Simulation summary

| formula | symmetry | system | experimental value | functional | remark | result |
|---|---|---|---|---|---|---|
| NiBa2P(11-20) surface | R3m | 8.2 Å film | - | r2SCAN | doubtful: it includes the strain energy of another functional's geometry | surface energy 0.47 J/m² |
| Cu2Ag2Co3(100) surface | I4mm | 6.6 Å film | - | PBEsol | - | mean distance to the nearest neighbour 2.416 Å; distance between the film's outermost nuclei 5.741 Å; shortest distance between two atoms 2.144 Å |
| Sr2Bi2O4BrCl | Pm | - | - | PBEsol | - | formation energy -2.06 eV per atom |
| ordered Ga0.6Al0.4As | Cm | - | Ga0.6Al0.4As (alloy, F-43m): band gap 1.92 eV (film, 296 K, band-edge photoluminescence peak energy, composition by AES) | PBEsol | - | computed widest gap near the Fermi level 0.936 eV; computed gap between filled and empty levels 0.936 eV |
| Bi3Pt2Te | P-3 | substitutional Pd on the Pt site (Pd_{Pt}) (next to 6 Bi), 1 in 12 | - | vdW-DF3-opt1 | doubtful | density of states within about 0.4 eV of the Fermi level 0.467 states/eV per atom |
| A15 Mo3Ge | Pm-3n | substitutional Sr on the Mo site (Sr_{Mo}), 1 in 24 | - | HISS | - | density of states within about 0.4 eV of the Fermi level 0.382 states/eV per atom |
| SnAl5La3O14 | P321 | - | - | MACE-MPA-0 (machine-learned potential) | - | bulk modulus 130 GPa |
| KAsSeO6(11-20) surface | P312 | 9.7 Å film | - | PBEsol | - | ionization potential 7.28 eV |
| B2 AlCo | - | substitutional As on the Al site (As_{Al}), 25% As | - | PBEsol+DMFT | - | largest lasting moment of a d shell in the paramagnet 0.320 μB; largest instantaneous moment of a d shell 1.336 μB |
| Sr2Cu3Ga4Ge | P-4m2 | - | - | HSE06 | - | formation energy -0.33 eV per atom |
| SnTi3 | Pm-3n | substitutional Cd on the Sn site (Cd_{Sn}), 1 in 8 | - | r²SCAN+SOC | - | density of states within about 0.4 eV of the Fermi level 1.395 states/eV per atom |
| Bi5Ba8Se | I-4 | neutral Ba self-interstitial (Ba_{i}), 28-atom cell, from the pure elements | - | HSE06 | doubtful: it includes the strain energy of another functional's geometry | formation energy -0.51 eV |
| YSi3 | I4/mmm | substitutional W on the Y site (W_{Y}) (17-fold site), 1 in 8 | - | MACE-MPA-0 (machine-learned potential) | - | substitution energy 3.69 eV |
| Pt3CaB | P-31m | - | - | HISS | - | density of states within about 0.4 eV of the Fermi level 0.202 states/eV per atom |
| HfInAgS3(110) surface | Cmcm | 3.5 Å film | - | MS0 | doubtful: it includes the strain energy of another functional's geometry | surface energy 0.77 J/m² |
| Cd5S2Se2Te(010) surface | Cm | 4.3 Å film | - | SCAN+rVV10 | - | ionization potential 6.00 eV |
| half-Heusler PtTiGe | - | substitutional Gd on the Ti site (Gd_{Ti}), 1 in 8 | - | PBEsol | doubtful | net spin moment of the cell 7.771 μB; largest spin moment on one atom 6.940 μB |
| FeMnSr2O6 | P4/mmm | neutral B interstitial defect (B_{i}), 40-atom cell | - | r2SCAN | - | largest shift of a host atom 0.684 Å |
| Al2S2Te | C2/m | - | - | vdW-DF-cx | - | computed band gap 0.72 eV |
| Sc2C(11-20) surface | P-3m1 | 6.6 Å film | - | r2SCAN | - | surface energy 1.64 J/m² |
| Sn3In5Au4 | R3m | - | - | vdW-DF-cx | - | density of states within about 0.4 eV of the Fermi level 0.358 states/eV per atom |
| Ga2PtHf2 | C2/m | substitutional Y on the Hf site (Y_{Hf}) (10-fold site), 1 in 12 | - | SOGGA11 | doubtful: it includes the strain energy of another functional's geometry | substitution energy -0.23 eV |
| In7Mg | Fm-3m | substitutional Cd on the Mg site (Cd_{Mg}), 1 in 4 | - | PBEsol | doubtful | density of states within about 0.4 eV of the Fermi level 0.515 states/eV per atom |
| ordered Si3.5Ge1.5C2 | P1 | - | - | vdW-DF-cx | - | density of states within about 0.4 eV of the Fermi level 0.100 states/eV per atom |